Crystal & Case & Method & Remark & Result \\
\hline
polar o-HfO$_{2}$ with 6.25% of the cations replaced by Sc and 1.56% of the O sites left vacant as compensation & coherent with the (001) plane of the polar phase at +2% biaxial strain, in its own most stable orientation, one SQS supercell (Hf$_{30}$Sc$_{2}$O$_{63}$) & r2SCAN+rVV10 & not checked against measurements & energy referenced to the polar Pca21 film -15.7 meV per formula unit \\
rs-GaN with 4.17 cation% Dy & σ = 0, single SQS configuration, Ga$_{46}$Dy$_{2}$N$_{48}$ & DFT (PBEsol) & the same calculation in HSE06 missed its lab check; 4f levels left out & computed energy gap (counting any defect levels) 0.43 eV \\
bare WC(0001), ending in W & ordered monolayer of the amine C10H6F17N (R-NH2 → RNH2*, R = 1H,1H,2H,2H-perfluorodecyl) & BEEF-vdW on rev-vdW-DF2 geometries & this kind of calculation missed its lab check & optimal packing density among 2.28, 2.73 and 3.42 (lowest energy per molecule) 3.42 molecules/nm² \\
dissociation of adsorbed MoOI$_{3}$ into adsorbed MoOI$_{2}$ and I on Mo/Si-terminated tetragonal MoSi$_{2}$(110) & - & harmonic transition-state theory on rev-vdW-DF2 & this method missed its lab check on barriers & log10 of the rate constant of the forward reaction in s⁻¹ at 200 °C 9.2; log10 of the rate constant of the forward reaction in s⁻¹ at 300 °C 9.8; log10 of the rate constant of the forward reaction in s⁻¹ at 400 °C 10.2; log10(k$_{rev}$/s⁻¹) at 300 °C, per site at unit coverages 11.3 \\
reaction MoCp2Cl2* + Al(CH3)3* → MoCp2Cl* + Al(CH3)3Cl* on Mo(110) & - & r2SCAN+rVV10//rev-vdW-DF2 & the same calculation in rev-vdW-DF2 missed its lab check; the barrier may be far too high, as the path may not begin at the reactant's lowest pose; only an estimate, as no saddle converged & activation barrier with respect to the separately adsorbed reactants 0.55 eV \\
a-InGaZnO (In:Ga:Zn = 5:1:3) & O atom (bonded to 1 In, 1 Ga and 1 Zn; 3.88 Å from the defect) at interstitial H (charge +1; as a hydroxyl; nearest metals Zn at 2.6 Å, In at 2.6 Å, In at 2.7 Å, In at 2.7 Å and In at 2.8 Å) & HSE06 on r2SCAN geometries & such values missed their lab check; a learned potential made the glass & NQCC C_Q for ¹⁷O 4.69 MHz \\
zircon-type hafnium silicate & $\mathrm{P_{Si}}$-$\mathrm{Y_{Hf}}$ pair, charge +1, spin 1/2, about Cs symmetry, nucleus: Y with 8 O at 2.19 to 2.48 Å, part of the defect, 2.48 Å from the atom with the most spin & DD-PBE0 on HSE06 geometries & - & integrated spin magnetization in the atom's Voronoi volume -0.005 electrons \\
decomposition of chemisorbed or physisorbed CHN(CH)CH$_{2}$CH$_{2}$N to surface-bound CHN(CH)CH$_{2}$CHN and H on Co/Si-terminated CoSi$_{2}$(110) & - & rev-vdW-DF2 & - & C–H distance in the transition state, breaking bond 1.77 Å; rigid-slab imaginary frequency at the first-order saddle point, given as a positive number 570 cm-1; net Bader charge of the adsorbate at the transition state -2.56 e; ZPE(TS) − ZPE(reactant state) -0.19 eV \\
freestanding (101)-oriented tetragonal ZrO$_{2}$ (P42/nmc) thin film with a thickness of 6 cation layers & indexing cell: 3.6 × 3.6 × 5.2 Å, surfaces: bare, defects per 45 Å² cell: 2 Dy_Zr and 1 V_O, dopant position: outermost cation layer & r2SCAN+rVV10 & not checked against measurements & mean Δ bond vector, doped vs undoped, in cation layer 1 from the dopant-side face 0.48 Å; mean Δ bond vector, doped vs undoped, in cation layer 2 from the dopant-side face 0.24 Å; mean Δ bond vector, doped vs undoped, in cation layer 3 from the dopant-side face 0.07 Å; mean Δ bond vector, doped vs undoped, in cation layer 4 from the dopant-side face 0.02 Å; mean Δ bond vector, doped vs undoped, in cation layer 5 from the dopant-side face 0.02 Å; mean Δ bond vector, doped vs undoped, in cation layer 6 from the dopant-side face 0.05 Å \\
Pt(C$_{2}$H$_{4}$)F$_{5}$/Pt(111) & - & rev-vdW-DF2 & some starts fell apart, so it may be short-lived & net charge of the adsorbed species by Bader analysis -0.73 e; work function shift on adsorption at 1 adsorbate per 1.29 nm² -0.07 eV; largest harmonic frequency of the adsorbed species 3160 cm-1 \\
a-InGaZnO (In:Ga:Zn = 3:2:1) & O atom (bonded to 1 In, 1 Ga and 1 Zn at 1.84 to 2.05 Å), pristine, quenched model 5 & r2SCAN with semicore states & such values missed their lab check; a learned potential made the glass & NQCC C_Q for ¹⁷O 5.42 MHz \\
gas-phase reaction SiF(CH$_{3}$)$_{3}$ + HF → SiF$_{2}$(CH$_{3}$)$_{2}$ + CH$_{4}$ & - & CCSD(T)//ωB97X-D3(BJ) & - & enthalpy of reaction at 298 K -157.5 kJ mol⁻¹ \\
3C-silicon carbide & $\mathrm{Fe_{Si}}$ defect, 3C polytype, charge +1, spin 1/2, about D2d symmetry, nucleus: C with 4 Si at 1.89 Å, 4.74 Å from the atom with the most spin, mean of 8 alike & hybrid DFT (HSE06) & the ground state is unsure; may be spin-contaminated & principal ¹³C hyperfine coupling constant of smallest magnitude -0.83 MHz; ¹³C hyperfine tensor eigenvalue with the second-largest absolute value -0.94 MHz; ¹³C hyperfine principal value A$_{zz}$ (largest in magnitude) -4.35 MHz; core contribution to A$_{iso}$(¹³C) 1.57 MHz \\
a free-standing (110) film of 6 cation layers cut from rutile (P42/mnm) GeO2 & 2×1 cell, bare, doped with 2 Sc for Ge and 1 O vacancy per 36 Å² cell, dopants in the second cation layer & r2SCAN+rVV10 & not checked against measurements & mean Δ bond vector, doped vs undoped, in cation layer 1 from the dopant-side face 0.37 Å; mean Δ bond vector, doped vs undoped, in cation layer 2 from the dopant-side face 0.34 Å; mean Δ bond vector, doped vs undoped, in cation layer 3 from the dopant-side face 0.05 Å; mean Δ bond vector, doped vs undoped, in cation layer 4 from the dopant-side face 0.02 Å; mean Δ bond vector, doped vs undoped, in cation layer 5 from the dopant-side face 0.01 Å; mean Δ bond vector, doped vs undoped, in cation layer 6 from the dopant-side face 0.00 Å \\
an antiparallel bilayer of CdCl2 in AbC AcB stacking & sites lettered from the bottom, anions in capitals & HSE06 on r2SCAN+rVV10 geometries & not checked against measurements & computed energy gap 5.22 eV \\
gaseous MnOCl & name: chlorooxomanganese & binary-encounter-Bethe (BEB) theory on G0W0 levels//ωB97X-D3(BJ) & not checked against measurements; spin-contaminated & total ionisation cross section σ$_{ion}$ for 100 eV electrons 8.34 Å²; total ionisation cross section σ$_{ion}$ for 200 eV electrons 7.03 Å²; total ionisation cross section σ$_{ion}$ for 500 eV electrons 4.39 Å²; total ionisation cross section σ$_{ion}$ for 1000 eV electrons 2.74 Å² \\